Calculated properties

NiTe [R3m], isolated sheet, thickness 1 layer by HSE12s+SOC → density of states within about 0.2 eV of the Fermi level 0.677 states/eV per atom
TaNb4Si3 [C2/c], neutral Nb vacancy, 32-atom cell by HSE → density of states within about 0.4 eV of the Fermi level 0.447 states/eV per atom
TaMoS3Se [Cm], fluorine replacing sulfur (F_S) (site 1 of 3), 1 in every 18 substituted by r2SCAN+D3(BJ) → substitution energy -1.87 eV
(001) Pb2O3 surface [P21/c], film 14.4 angstroms in thickness by r2SCAN+rVV10 → calculated smallest direct gap 1.364 eV
ordered Hf0.2Zr0.8Se2 [C2/m], isolated sheet, 2-layer by HSE06+D3 → calculated smallest direct gap 1.188 eV
(001) TiTe surface [Pnma], film 10.0 angstroms in thickness by HSE → calculated band gap 0.00 eV
ordered In0.5Ga0.5P0.5As0.5 [P2221], selenium replacing arsenic (Se_As), 1 in every 8 substituted by r²SCAN → substitution energy 0.43 eV
Pb4CdSTe4 [C2/m], neutral Te-on-Pb antisite (next to 3 S and 3 Te), 30-atom cell by HSE → calculated widest gap near the Fermi level 0.797 eV, calculated gap between filled and empty levels 0.797 eV
SrPtPoO6 [P312], neutral argon at an interstitial site (Ar_i), 27-atom supercell, referenced to the pure elements by HSE → formation energy 2.82 eV
MgYPd2 [P4/mmm], neutral yttrium-site vacancy (V_Y), 32-atom supercell by AM05 → density of states within about 0.4 eV of the Fermi level 0.444 states/eV per atom
CaNiAgGe [P4/nmm] by HSE → calculated band gap 0.00 eV
Si27PC4 [P1], intermediate pair configuration by GFN1-xTB (tight binding) → density of states within about 0.4 eV of the Fermi level 0.224 states/eV per atom
Pd4Au5, (001) surface slab, film thickness ~12 Å, {100}-oriented with respect to the parent cubic axes, Zn in place of the outermost Au by HSE → calculated band gap 0.00 eV
V2Co3 [P21/m] by WC → density of states within about 0.4 eV of the Fermi level 1.257 states/eV per atom
(11-20) Mg4IrPtAl2 surface [P-6m2], film 4.3 angstroms in thickness by GGA-PBEsol → surface energy 1.30 J/m2
B2PN [Amm2] by r2SCAN+rVV10 → calculated band gap 0.59 eV
ordered SrMg0.5Zn0.5, (110) surface slab, ~14 Å thick, indexed on the ordered crystal's axes, outermost Zn replaced by Hg by vdW-DF3-opt1 → density of states within about 0.2 eV of the Fermi level 0.827 states/eV per atom
La2GaAl5 [Amm2], (010) surface, 16.5 Å film by HSEsol+SOC → work function 3.53 eV
(0001) Y2Pt6Si surface [R-3m], film 11.5 angstroms in thickness by PET-OMAD-S (machine-learned potential) → surface energy 1.01 J/m2
(110) B2PAs surface [I-42d], film 8.2 angstroms in thickness by PET-OMat-S (machine-learned potential) → surface energy 1.67 J/m2
CaGa2O4 [Fd-3m], neutral hydrogen at an interstitial site (H_i), 28-atom supercell, referenced to the pure elements by MACE-MPA-0 (machine-learned potential) (remark: doubtful: the cells may differ in a second way, such as a distortion that only some of them made, so their differences needn't come from the stated change) → formation energy 0.12 eV
(110) ordered CdSe0.5Te0.5 surface [I-42d], film 4.4 angstroms in thickness by HSE → calculated band gap 2.75 eV
Mg2NiAg [Fm-3m], neutral silver-site vacancy (V_Ag), 32-atom supercell by optB88-vdW → density of states within about 0.4 eV of the Fermi level 0.427 states/eV per atom
(110) Y6AsN2S2 surface [C2/m], film 15.9 angstroms in thickness by r2SCAN+D3(BJ) → surface energy 1.33 J/m2
IrSF [P3m1], isolated sheet, 4-layer by rVV10 (remark: doubtful) → work function 4.14 eV
SrRuO3 [I4/mcm], silicon replacing oxygen (Si_O) (6-fold site), 1 in every 24 substituted by HSE → density of states within about 0.4 eV of the Fermi level 0.036 states/eV per atom, spin polarisation near the Fermi level -94.74 %, net spin moment of the cell 14 μB, largest spin moment on one atom 1.277 μB
SbGaTe3 [P-1], neutral gallium-on-tellurium antisite defect (Ga_Te) (site 3 of 3), 30-atom supercell, referenced to the pure elements by r2SCAN+D4 (remark: doubtful: it includes the strain energy of another functional's geometry) → formation energy 0.78 eV
Ca2Y3S6 [C2/m] by r²SCAN → lattice constant a 6.828 Å, lattice constant b 11.81 Å, lattice constant c 6.919 Å
(110) TiRuRhZn surface [P4mm], film 4.3 angstroms in thickness by PET-MAD-S 1.6 (machine-learned potential) → surface energy 2.14 J/m2
Ba5InAl5 [P-6m2], neutral carbon at an interstitial site (C_i), 33-atom supercell, referenced to the pure elements by LDA (remark: doubtful: it includes the strain energy of another functional's geometry) → formation energy 1.47 eV
LiAlS2 [I-42d] by r²SCAN → volume 19.9 Å³/atom
(001) Ba2GaSe surface [Cmcm], film 4.5 angstroms in thickness by r²SCAN → calculated smallest direct gap 0.360 eV